Calculations on BAs (F-43m) with Se on 6.25% of the As sites (2.3×10²¹ cm⁻³) (periodic array of neutral dopants, at the undoped r2SCAN lattice, no spin-orbit coupling) with TASK on r2SCAN geometries (remark: not checked against measurements) yield an E_F − E_CBM of the pure host at equal electron concentration with a homogeneous compensating background charge of 0.468 eV.
Calculations on Cu substituting for Ga at a mixed (a+c) threading dislocation in GaN (gallium(III) nitride) (space group P6₃mc) (Burgers vector 1/3⟨11-23⟩, line along [0001], glide plane (1-100), lowest core structure found, one defect per 10.4 Å of line) with r2SCAN (remark: this method missed its lab check in Si; may not be converged with the cell's size; the clean core glided as it trapped holes) yield a dislocation binding energy for a Fermi level 0.5 eV above the valence band maximum, positive if attractive of 2.33 eV and a dislocation binding energy for a Fermi level 1.99 eV above the valence band maximum, positive if attractive of 2.13 eV.
Calculations on La/Mo co-doped tetragonal Hf₀.₅Zr₀.₅O₂ (P42/nmc) with 12.5% La and 6.25% Mo on the cation sites (stress-free, one quasi-random Hf13Zr13La4Mo2O64 cell) with r2SCAN+rVV10 (remark: the tetragonal cell is distorted, and is tetragonal only on average) yield an ECN(La) of 7.6, an average bond length of La of 2.425 Å, an ECN(Hf) of 6.3, an average bond length of Hf of 2.127 Å, an ECN(Zr) of 6.5 and an average bond length of Zr of 2.148 Å.
Calculations on In–O scission by 2 HF(aq) in the In(OH)₂(H₂O)-OIn(OH)₂(H₂O) cluster representing In₂O₃ (3 further explicit waters, etchant at 1 mol/L, its parts already together, a path on which the metal first binds the new group) with r2SCAN-D4/SMD//B3LYP-D4 (remark: this method missed its lab check; includes the metal's uptake of water; the metal may hold too few waters; forms with a further bridge, which can be much lower, were left out) yield a G(reactant complex) − G(separated reactants) at 25 °C of -108.9 kJ/mol, a free energy of the In–F bond-forming transition state TS1 relative to the isolated reactants at 25 °C of -90.0 kJ/mol, a G(first intermediate) − G(separated reactants) at 25 °C (intermediate with the bond intact and a new non-water group on the metal) of -124.1 kJ/mol, a G(TS2) − ΣG(isolated reactants) for the In–F bond-forming step at 25 °C of -90.8 kJ/mol, a ΔG of the second intermediate vs. separated reactants (bond intact, new ligand other than H2O on the metal, 25 °C) of -132.9 kJ/mol and a Gibbs free energy of TS3 (In-O bond cleavage) relative to the separated reactants at 25 °C of -93.4 kJ/mol.
With r2SCAN, we obtain for an O atom (bonded to 1 In and 3 Zn; to 4 Zn without the defect; 2.59 Å from the defect) at two interstitial H from a split H2 (charge 0; as one H on metal and a hydroxyl; the metals nearest to either H are Zn at 1.6 Å, Zn at 1.7 Å, Zn at 2.5 Å, Zn at 2.5 Å and In at 2.7 Å) in amorphous In-Zn oxide (In:Zn = 1:3) (remark: not checked against measurements; a learned potential made the glass; includes a lasting rearrangement of the glass; with the core hole its sign may differ) an O 1s binding energy shift without final-state effects, relative to the O average in the defect-free film of 0.43 eV and an initial-state ΔBE(O 1s) vs. the same atom without the defect of -0.22 eV.
With r2SCAN ΔSCF on HSE06 geometries, we obtain for an O atom (bonded to 1 H at 0.98 Å, 1 Si at 1.67 Å and 1 Zn at 2.13 Å; bonded to the added H; 0.1 Å into the amorphous InGaZnO4 from the interface) at an O vacancy with added H (charge +3; 0.6 Å into the amorphous InGaZnO4 from the interface) in a stack of a-SiO₂/a-InGaZnO₄ stack (model 2) (remark: atoms' shifts narrowly missed their lab check; one small model of the interface; includes a wider rearrangement of the stack; atoms move off their sites; the passivant doesn't stay bonded at the defect) an E_B(O 1s, with defect) − E_B(O 1s, same atom without defect) of 3.22 eV.
With r2SCAN, we obtain for an O atom (bonded to 4 In; 3.45 Å from the defect) at an O vacancy (charge +2; the missing O was bonded to 3 In; nearest metals In at 1.9 Å, In at 2.0 Å, In at 2.2 Å, In at 3.7 Å and In at 3.9 Å) in amorphous In-Zn oxide (In:Zn = 5:1) (remark: not checked against measurements; a learned potential made the glass; without the cell's charged background, about 0.2 eV higher per unit of positive charge; with the core hole its sign may differ) an O 1s binding energy shift without final-state effects, relative to the O average in the defect-free film of -0.05 eV and an initial-state ΔBE(O 1s) vs. the same atom without the defect of -0.18 eV.
Calculations on a pair made of a hydrogen interstitial and indium-site boron (Hᵢ–B_In) in InP (indium(III) phosphide) (charge 0, spin 1/2, about C3v symmetry, nucleus: In with 4 P at 2.56 to 2.57 Å, 10.76 Å from the atom with the most spin, mean of 3 alike) with DD-PBE0 on HSE06 geometries (remark: this charge is never the stable one) yield a spin-up minus spin-down electron count in the atom's Voronoi cell of 0.001 electrons.
With LC-ωPBE-D3(BJ)/SMD//B3LYP-D4, we obtain for the aqueous cleavage of the Si-Ge bond of SiH2-Ge on an edge of a ten-atom cage cut from silicon and capped with H, as on a (100) face, with Si elsewhere (a cluster model of SiGe) by F⁻ (3 further explicit waters, etchant at 1 mol/L, associative path) (remark: this method missed its lab check; the change with temperature is unreliable; ωB97M-V's barriers for Ge and SiGe are far above those from measured etch rates) a log₁₀(k_TST/s⁻¹) per bond (80 °C, [etchant] = 1 M) of -4.7.
Calculations on an ordered monolayer of the thiol C11H22S (R-SH → RS* + ½ H2, R = undec-10-enyl) on clean RuAl(110) surface (3.19 molecules per nm², 2 per cell) with rev-vdW-DF2 (remark: this kind of calculation missed its lab check; r2SCAN+rVV10's magnetism here may be an artefact) yield a monolayer thickness (top atom of the uncoated surface to top atom of the molecules, excluding H) of 10.4 Å.
With LDA, we obtain for monoclinic Hf₀.₅Zr₀.₅O₂, space group P21/c, doped with zinc (3.12% of cation sites) and containing 1.56% compensating oxygen vacancies (clamped to the polar phase's (111) plane at 0% biaxial strain, in its own lowest orientation, one quasi-random Zr16Hf15ZnO63 cell) (remark: not checked against measurements; the monoclinic phase is strongly distorted) a film energy relative to the polar orthorhombic phase (Pca2_1) film of 56.2 meV per formula unit.
Calculations on tellurium-site germanium (Ge_Te) in ZnTe (zinc telluride) (charge -2, no free-carrier scattering, 1e20 defects/cm³) with HSE06 (partly with r2SCAN force constants) + T-matrix and Boltzmann transport (remark: the same calculation in r2SCAN missed its lab check on dopants that give free carriers; the defect's scattering is probably a little low; the change in the bonds probably reaches beyond the atoms calculated) yield an average defect scattering rate of 0.5 THz phonons from the force-constant difference alone of 0.033 ns⁻¹, an average defect scattering rate of 1 THz phonons from the force-constant difference alone of 1.7 ns⁻¹, an average defect scattering rate of 1.5 THz phonons from the force-constant difference alone of 53 ns⁻¹ and an average defect scattering rate of 2 THz phonons from the force-constant difference alone of 42 ns⁻¹.
Calculations on fcc Cu Σ5(210)[001] STGB (Zn on a host site at the boundary) (one Zn atom per 0.14 nm² of boundary, pulled along its normal at 0 K with the lateral lattice held, 30-site bicrystal 3.6 Å across at its narrowest with boundaries 12 Å apart) with r2SCAN yield a ½(σ_xx + σ_yy) at peak σ_zz, z along the loading normal, tension positive of 12.1 GPa and a τ on the boundary plane at the highest normal stress of 0.0 GPa.
Calculations on Ga on Al's site near the interface of Al2O3 on GaN(0001) (4.9 Å into the amorphous Al2O3 from interface 2, the N face, (000-1), of GaN against Al2O3, at a site bonded to 5 O) with HSE06 (remark: one site in one model; this method missed its lab check) yield a one third of the trace of the 69Ga hyperfine tensor A, atom with the most spin, charge state -1 of 4513.6 MHz.
With HSE06 ΔSCF on r2SCAN+rVV10 geometries, we obtain for a surface O atom (bonded to Zn and Ga, and to Hf of the adsorbate; 0.5 Å below the adsorbate-free surface's top heavy atom) beside reacted Hf(NEtMe)4 (turned into C12H33HfN4 (with H from the slab, on Ga and O)) on amorphous InGaZnO4 with 6.9 OH per nm² (coverage 0.43 per nm²) (remark: its lab check passed, but had no case like this; one small patch, and a learned potential made the glass; the surface is metastable, as it has a lower form; other products may be lower) a BE(O 1s) relative to E_vac of the surface prior to adsorption (single-line experimental calibration) of 534.37 eV and an O 1s CLS relative to the substrate component of -0.16 eV.
Calculations on the aqueous cleavage of the Al-P bond of Al(OH)2(H2O)-PH2 (a cluster model of AlP) by H3PO4 (3 further explicit waters, etchant at 1 mol/L, a path on which the metal first binds the new group) with B3LYP-D4/C-PCM (remark: this method missed its lab check; the metal has fewer neighbors than in many solids, so may react far more easily than its film; the metal may hold too few waters; ωB97M-V's barriers on metals are below measured ones) yield a free-energy increase ΔG at 25 °C between the two states identified by ωB97M-V as setting the barrier of 33.9 kJ/mol.
With r2SCAN+rVV10, we obtain for pyridine adsorbed on bare tetragonal SrTiO3(001), SrO-ended (coverage 0.83 per nm², intact) (remark: the real surface's reconstruction is left out) an adsorption energy, defined as E(adsorbate/surface) − E(surface) − E(free adsorbate) of -0.74 eV.
Calculations on a pair made of gallium-site lithium and gallium-site aluminum (Li_Ga–Al_Ga) in beta-gallia (charge +1, spin 3/2, on the Ga site with 4 O at a mean 1.84 Å and the Ga site with 6 O at a mean 2.00 Å, about C1 symmetry, nucleus: Ga with 4 O at 1.82 to 1.89 Å, 3.64 Å from the atom with the most spin) with PBEsol on HSE06 geometries (remark: the ground state is unsure; the isotropic part lacks core polarization) yield a gallium-69 contact hyperfine constant of -24.3 MHz and a ⁶⁹Ga anisotropic hyperfine parameter b (A∥ = a + 2b) of 0.46 MHz.
Calculations on a Ga atom (bonded to 5 O at 1.90 to 2.00 Å) in amorphous In-Ga-Zn-O (In:Ga:Zn = 3:2:1) (defect-free, quenched sample 3) with r2SCAN with semicore states (remark: such values missed their lab check; a learned potential made the glass) yield a gallium-71 quadrupolar coupling C_Q of 21.4 MHz.
Calculations on gaseous AlBr3(OMe2) (name: tribromo(dimethyl ether)aluminium) with binary-encounter-Bethe (BEB) theory on G0W0 levels//ωB97X-D3(BJ) (remark: not checked against measurements) yield an electron collisional ionisation rate coefficient in a Maxwellian plasma with kT_e = 2 eV of 7.2e-16 m³/s, an electron collisional ionisation rate coefficient in a Maxwellian plasma with kT_e = 3 eV of 5.9e-15 m³/s, an electron collisional ionisation rate coefficient in a Maxwellian plasma with kT_e = 5 eV of 3.7e-14 m³/s and an electron collisional ionisation rate coefficient in a Maxwellian plasma with kT_e = 10 eV of 1.8e-13 m³/s.
Calculations on the gas-phase ligand exchange BBr3 + Al(N(CH3)2)3 → BBr2N(CH3)2 + Al(N(CH3)2)2Br with PW6B95-D3(BJ)//ωB97X-D3(BJ) (remark: not checked against measurements) yield a heat of reaction ΔH at 298 K of -161.5 kJ/mol.
With BEEF-vdW on rev-vdW-DF2 geometries, we obtain for an ordered monolayer of the carboxylic acid C9H18O2 (R-COOH → RCOO* + ½ H2, R = octyl) on bare (111)-oriented aluminum surface (4.15 molecules per nm², 2 per cell) (remark: not checked against measurements) a work function of the bare surface of 4.27 eV.
With DD-r2SCAN + one-dimensional multiphonon theory with HSE06 coupling, we obtain for titanium-site chromium (Cr_Ti) in rutile titania (net spin 1 μB at charge +1 and 2 μB at charge 0) (remark: a lower electronic state was found; depends on the cell's size; the host also self-traps holes; other routes probably dominate; such values missed their lab check badly, and real capture can be far faster) a hole trapping cross-section at 300 K, direct multiphonon mechanism, trap charge 0 before capture of 1.7e-17 cm².
Calculations on the reaction Si-O + HBr → Si-Br + H-O of one molecule with one Si-O bond in Hf₂Si₂O₅N₂ (amorphous) (at one 1.6 Å bond picked for a low transition state and for a low product, with the attacked Si bonded to 3 O and 1 N, and the leaving O to 1 Si and 1 Hf at an angle of 137° to the bond) with r2SCAN+rVV10 (remark: this method missed its lab check on reaction energies; a learned potential made the glass; other bonds change too; the search is unsure in glasses with a metal; the attacked bond doesn't fully break) yield a ΔG of reaction at 25 °C, 1 bar per gas of 0.60 eV, a ΔG of reaction at 400 °C, 1 bar per gas of 1.19 eV and a ΔG of reaction at 900 °C, 1 bar per gas of 1.94 eV.
Calculations on an H interstitial near where SiO₂ meets the (11̄00) face of GaN (1.9 Å into the amorphous SiO2 from interface 2, bonded to 1 O at charge +1, bonded to 1 Si at charge -1) with HSE06 (remark: one site in one model; shallow levels aren't counted; its depth differs with its charge) yield a lowest-energy charge state with the Fermi level at the GaN valence band edge of 1 e and a thermodynamically stable charge state at E_F = E_CBM in GaN of -1 e.
Calculations on an adatom of Cr on free-standing monolayer phosphorene with r2SCAN+rVV10 (remark: depends on the cell's size; the same atoms are lower as another defect; such values missed their lab check) yield a (-1/0) defect level above the top of the valence band of 1.24 eV, a (-1/0) defect level below the bottom of the conduction band of -0.21 eV and an absolute (0/-1) transition level (vacuum level = 0) of -3.95 eV.
With r2SCAN+rVV10//rev-vdW-DF2, we obtain for AlF₂/Al-terminated Al₃Ta(110) with an C precoverage of 8.6 nm⁻² (1.4 nm² cell) (remark: the same calculation in rev-vdW-DF2 missed its lab check on clean surfaces; the surface itself rearranges; the layer rearranges into a lower form than its reference; the layer has a lower arrangement that the search missed; may include a further rebuilding of the surface) an energy of formation from Al(s), HF(g) and H₂(g) of -4.94 eV.
With PBEsol on r2SCAN geometries, we obtain for one impact of a neutral 25 eV Ar atom on hydroxylated m-HfO₂(1̄11) slab, 2.3 OH nm⁻² terminal and 2.3 OH nm⁻² bridging, after exchanging 4.6 OH per nm² for F (incident along the normal, on a line that passes 1.81 Å from O 0.2 Å below the top and 0.91 Å from O 1.0 Å below the top, slab at 0 K) (remark: not checked against measurements; one trajectory, not a mean; too near zero to tell its sign) an energy of the relaxed post-impact slab and all outgoing species at rest, relative to the initial slab plus the isolated projectile of 0.00 eV.
With rev-vdW-DF2, we obtain for the formation of C5H5* and SiH* from cyclo[CH(SiH)CHCHCHCH]* on silicon-terminated HfSi(210) (axis convention b < c < a) a length of the breaking Si-C bond in the transition state of 3.08 Å, a ν_imag of the transition state (magnitude, slab frozen) of 13 1/cm, a q_ads(TS), net Bader charge of -0.83 e and a change in forward activation energy on including zero-point energy of -0.04 eV.
With binary-encounter-Bethe (BEB) theory on G0W0 levels//ωB97X-D3(BJ), we obtain for gaseous SiCpCl3 (name: trichloro(cyclopentadienyl)silane) (remark: this method missed its lab check) a peak electron-impact total ionization cross section (TICS) of 24.6 Å².
Calculations on the gas-phase dissociative ionization e⁻ + TiCl3(dmae) → TiCl2(dmae) + Cl⁺ + 2 e⁻ (dmae: 2-dimethylaminoethoxo) with B2GP-PLYP-D3(BJ)//ωB97X-D3(BJ) (remark: not checked against measurements) yield a 0 K thermochemical threshold energy of 16.55 eV.
With optB88-vdW//rev-vdW-DF2, we obtain for SiH₃OCH(CH₃)₂* → SiH₂OCH(CH₃)₂* + H* on Si/Ti-terminated Ti₅Si₃(0001) (remark: the same calculation in rev-vdW-DF2 missed its lab check; the saddle has no imaginary mode on a rigid slab; the program warned about an electronic state; the barrier may be too low, as DFT didn't follow the whole path; it probably has a faster way to split; the saddle is mainly another motion than the bond's breaking) a transition-state energy relative to the gas-phase reactant of -2.56 eV.